the (001) monoclinic HfZrO$_4$ surface in P2$_1$/c, No. 14 (10.7 Å thin film) was studied in PBE (remark: doubtful: it includes the strain energy of another functional's geometry), where its surface energy equals 1.3 J/m².

Experiment gives BN (cubic, F-43m) an electron affinity of -0.3 eV. the (11$\bar{2}$0) w-BN surface (7.6 Å thin film) was studied in PBEsol, where its electron affinity equals 2.8 eV.

SnGeSi2O8 in P1 was studied in LDA (remark: doubtful: it includes the strain energy of another functional's geometry), where its formation energy equals -2.3 eV per atom.

Within PET-OMAD-S (machine-learned potential), the (001) monoclinic ZrNF surface in P2$_1$/c, No. 14 (10.6 Å thin film) is found to have a surface energy of 2.1 J/m².

Within r2SCAN+rVV10, a neutral Pd vacancy in PdSeS in Pca21 (24-atom cell) is found to have a mean outward shift of the defect site's first shell of neighbours of 0.046 Å and a largest shift of a host atom of 0.241 Å.

tetragonal WMoN in I4$_1$md, No. 109 was studied in WC, where its density of states within about 0.2 eV of the Fermi level equals 0.645 states/eV per atom.

Within PET-OMat-S (machine-learned potential), orthorhombic MgCdZn$_2$O$_4$ in Amm2, No. 38 is found to have a volume of 14 Å³ per atom.

Neutral Mg$_\text{Ag}$ in cubic Mg$_2$AgZn in Fm$\bar{3}$m, No. 225 (simulation box of 32 atoms) was studied in PBE, where its mean outward shift of the defect site's first shell of neighbours equals 0.091 Å and its largest shift of a host atom equals 0.091 Å.

Within PW91, the (110) tetragonal Y$_2$Sc$_3$N$_5$ surface in I4/mmm, No. 139 (9.3 Å thin film) is found to have an electron affinity of 2.9 eV.

Within PET-MAD-S 1.6 (machine-learned potential), the (110) fluorite CdF$_2$ surface in Fm$\bar{3}$m, No. 225 (21.0 Å thin film) is found to have a surface energy of 0.7 J/m².

Within LDA, the (100) monoclinic Mg$_3$Zn$_2$O$_5$ surface in C2/m, No. 12 (4.3 Å thin film) is found to have a work function of 5.2 eV.

the (11$\bar{2}$0) trigonal ScGaN$_2$ surface in P3m1, No. 156 (5.1 Å thin film) was studied in SCAN, where its electron affinity equals 2.8 eV.